- diffusion of Cu along the coincidence interface between Ir(111) and Ti-terminated TiN(111), matched at 16:13 surface cells, rotated by 13.9°, TiN strained by 0.8% and 0.8%: r2SCAN meta-GGA (remark: this method missed its lab check; an idealized interface) energy penalty for substitutional occupancy by Cu relative to its most stable state there 0.00 eV
- copper diffusion along the CSL heterointerface of Ir(111) and O-terminated low-quartz SiO₂(0001), matched at 13:4 surface cells, rotated by 13.9°, SiO2 strained by -0.4% and -0.4%: RPBE (remark: the same calculation in r2SCAN missed its lab check; an idealized interface) energy penalty for substitutional occupancy by Cu relative to its most stable state there 0.13 eV, E(Cu_Ir + V_Ir pair) − E(most stable Cu state there) 0.00 eV, relative stability of the Cu interstitial/interstitialcy (energy above the lowest-energy Cu state there) 0.46 eV